First-principles data

- cubic O3Y2 (space group Ia-3, no. 206), Zn incorporated on the Y sublattice (Zn(Y)), charge -2, spin 1/2, on the Y site with 6 O at a mean 2.28 Å, about C1 symmetry, nucleus: O with 1 Zn at 2.01 Å and 3 Y at 2.23 to 2.29 Å, 2.01 Å from the atom with the most spin: r²SCAN on HSE06 geometries (remark: this charge is never the stable one; in a test radical the isotropic part was over 25% off the all-electron value) isotropic ¹⁷O hyperfine coupling a -60.1 MHz, axial ¹⁷O hyperfine coupling b (A∥ = a + 2b) -10.2 MHz
- alpha-Al2O3, Au incorporated on the Al sublattice (Au(Al)), charge 0, spin 1, about C3 symmetry, nucleus: O with 4 Al at 1.85 to 1.97 Å, 4.75 Å from the atom with the most spin, mean of 3 alike: PBEsol on HSE06 geometries isotropic ¹⁷O hyperfine coupling a -1.83 MHz, axial ¹⁷O hyperfine coupling b (A∥ = a + 2b) -1.08 MHz, quadrupole coupling eQVzz/h of ¹⁷O 2.38 MHz, net spin on the atom (in its Voronoi cell) 0.013 electrons
- zircon (O4SiZr), oxygen divacancy (V(O)–V(O)), charge -3, spin 1/2, about C1 symmetry, nucleus: O with 1 Si at 1.61 Å and 2 Zr at 2.18 to 2.42 Å, 3.73 Å from the atom with the most spin: DD-PBE0 on HSE06 geometries isotropic ¹⁷O hyperfine coupling a -6.41 MHz, axial ¹⁷O hyperfine coupling b (A∥ = a + 2b) -1.10 MHz, net spin on the atom (in its Voronoi cell) 0.020 electrons
- m-O2Zr, vanadium incorporated on the Zr sublattice, charge 0, spin 1/2, about C1 symmetry, nucleus: O with 1 V at 1.87 Å and 2 Zr at 2.09 to 2.18 Å, 1.87 Å from the atom with the most spin: r²SCAN on HSE06 geometries (remark: in a test radical the isotropic part was over 25% off the all-electron value) isotropic ¹⁷O hyperfine coupling a 1.76 MHz, axial ¹⁷O hyperfine coupling b (A∥ = a + 2b) -6.32 MHz
- wurtzite ZnO (space group P63mc), Li on Zn's site next to N on O's site, charge -1, spin 1/2, about C3v symmetry, nucleus: O with 1 Li at 1.92 Å and 3 Zn at 1.93 to 1.94 Å, 3.35 Å from the atom with the most spin, mean of 3 alike: r²SCAN on HSE06 geometries (remark: in a test radical the isotropic part was over 25% off the all-electron value) isotropic ¹⁷O hyperfine coupling a -1.68 MHz, axial ¹⁷O hyperfine coupling b (A∥ = a + 2b) -1.42 MHz
- beta-Ga2O3 (space group C2/m, no. 12), Sn-Mg pair (Sn(Ga)–Mg(Ga)), charge +1, spin 1/2, on the Ga site with 6 O at a mean 2.00 Å and the Ga site with 6 O at a mean 2.00 Å, about C1 symmetry, nucleus: O with 3 Ga at 1.84 to 1.96 Å, 3.03 Å from the atom with the most spin: hybrid DFT (HSE06) isotropic ¹⁷O hyperfine coupling a -4.17 MHz, axial ¹⁷O hyperfine coupling b (A∥ = a + 2b) -4.22 MHz, quadrupole coupling eQVzz/h of ¹⁷O 4.71 MHz, field-gradient asymmetry η 0.44, net spin on the atom (in its Voronoi cell) 0.022 electrons, net s spin on the atom (in its PAW sphere) 0.001 electrons
- monoclinic HfO2 (space group P21/c, no. 14), Ta-Sr pair (Ta(Hf)–Sr(Hf)), charge -2, spin 1/2, about C1 symmetry, nucleus: O with 3 Hf at 2.06 to 2.33 Å and 1 Ta at 2.29 Å, 2.29 Å from the atom with the most spin: hybrid DFT (HSE06) isotropic ¹⁷O hyperfine coupling a -0.29 MHz, axial ¹⁷O hyperfine coupling b (A∥ = a + 2b) -3.51 MHz, net spin on the atom (in its Voronoi cell) 0.037 electrons, net p spin on the atom (in its PAW sphere) 0.006 electrons
- A-La2O3, O-O pair (O(i)–O(i)), charge -1, spin 1/2, about C1 symmetry, nucleus: O with 4 La at 2.34 to 2.41 Å and 2 O at 2.41 to 2.56 Å, 2.41 Å from the atom with the most spin: hybrid DFT (HSE06) (remark: this charge is never the stable one) isotropic ¹⁷O hyperfine coupling a -25.6 MHz, axial ¹⁷O hyperfine coupling b (A∥ = a + 2b) -22.1 MHz, quadrupole coupling eQVzz/h of ¹⁷O -1.22 MHz, field-gradient asymmetry η 0.13, net spin on the atom (in its Voronoi cell) 0.127 electrons, net s spin on the atom (in its PAW sphere) 0.004 electrons
- antiferrodistortive O3SrTi, Sc-Na pair (Sc(Ti)–Na(Sr)), charge -1, spin 1/2, about C1 symmetry, nucleus: O with 2 Ti at 1.90 to 2.08 Å and 2 Sr at 2.64 to 2.67 Å, 2.6 Å from the atom with the most spin: PBEsol on HSE06 geometries (remark: this charge is never the stable one; some of the distortion may be the host's own) isotropic ¹⁷O hyperfine coupling a -8.78 MHz, axial ¹⁷O hyperfine coupling b (A∥ = a + 2b) -19.5 MHz, quadrupole coupling eQVzz/h of ¹⁷O -2.05 MHz, net spin on the atom (in its Voronoi cell) 0.128 electrons
- HfO4Zr (space group Pc, no. 7), Mn incorporated on the Hf sublattice (Mn(Hf)), polar orthorhombic phase, Hf and Zr in alternate (001) planes, charge -2, spin 5/2, about C1 symmetry, nucleus: O with 1 Zr at 2.04 Å, 1 Hf at 2.06 Å and 1 Mn at 2.09 Å, 2.09 Å from the atom with the most spin: PBEsol on HSE06 geometries isotropic ¹⁷O hyperfine coupling a -6.39 MHz, axial ¹⁷O hyperfine coupling b (A∥ = a + 2b) -0.87 MHz, quadrupole coupling eQVzz/h of ¹⁷O 1.25 MHz, net spin on the atom (in its Voronoi cell) 0.062 electrons
- MgO, Sc-Li pair (Sc(Mg)–Li(Mg)), charge +1, spin 1/2, about Cs symmetry, nucleus: O with 6 Mg at 2.08 to 2.14 Å, 2.93 Å from the atom with the most spin, mean of 2 alike: PBEsol on HSE06 geometries (remark: HSE06, which gave the structure, may spread the hole too far) isotropic ¹⁷O hyperfine coupling a -1.14 MHz, axial ¹⁷O hyperfine coupling b (A∥ = a + 2b) -7.01 MHz, quadrupole coupling eQVzz/h of ¹⁷O -0.77 MHz, net spin on the atom (in its Voronoi cell) 0.044 electrons
- alpha-quartz O2Si, Zr-Ga pair (Zr(Si)–Ga(Si)), charge 0, spin 1/2, about C1 symmetry, nucleus: O with 1 Ga at 1.93 Å and 1 Zr at 2.05 Å, with the most spin: hybrid DFT (HSE06) (remark: HSE06, which gave the structure, may spread the hole too far) isotropic ¹⁷O hyperfine coupling a -40.5 MHz, axial ¹⁷O hyperfine coupling b (A∥ = a + 2b) -118 MHz, quadrupole coupling eQVzz/h of ¹⁷O -13.7 MHz, field-gradient asymmetry η 0.21, net spin on the atom (in its Voronoi cell) 0.804 electrons, net s spin on the atom (in its PAW sphere) 0.011 electrons
- rutile GeO2, Ga-Ga pair (Ga(Ge)–Ga(Ge)), charge 0, spin 1, about Cs symmetry, nucleus: O with 3 Ge at 1.89 to 1.90 Å, 4.9 Å from the atom with the most spin, mean of 2 alike: hybrid DFT (HSE06) isotropic ¹⁷O hyperfine coupling a -2.22 MHz, axial ¹⁷O hyperfine coupling b (A∥ = a + 2b) -2.90 MHz, quadrupole coupling eQVzz/h of ¹⁷O 7.72 MHz, field-gradient asymmetry η 0.17, net spin on the atom (in its Voronoi cell) 0.029 electrons, net s spin on the atom (in its PAW sphere) 0.001 electrons
- HfSiO4 (space group I41/amd), La on Hf's site next to interstitial H, charge +2, spin 1, about C1 symmetry, nucleus: O with 1 Si at 1.66 Å and 2 Hf at 2.19 to 2.29 Å, 2.25 Å from the atom with the most spin: DD-PBE0 on HSE06 geometries (remark: the defect's images may have set the spin's place) isotropic ¹⁷O hyperfine coupling a -27.5 MHz, axial ¹⁷O hyperfine coupling b (A∥ = a + 2b) -28.7 MHz, quadrupole coupling eQVzz/h of ¹⁷O 4.21 MHz, net spin on the atom (in its Voronoi cell) 0.342 electrons
- tetragonal rutile O2Sn, Ir incorporated on the Sn sublattice (Ir(Sn)), charge +2, spin 1/2, about D2h symmetry, nucleus: O with 1 Ir at 1.87 Å and 2 Sn at 2.24 Å, 1.87 Å from the atom with the most spin, mean of 2 alike: PBEsol on HSE06 geometries isotropic ¹⁷O hyperfine coupling a 1.65 MHz, axial ¹⁷O hyperfine coupling b (A∥ = a + 2b) 8.00 MHz, quadrupole coupling eQVzz/h of ¹⁷O -3.22 MHz, net spin on the atom (in its Voronoi cell) 0.033 electrons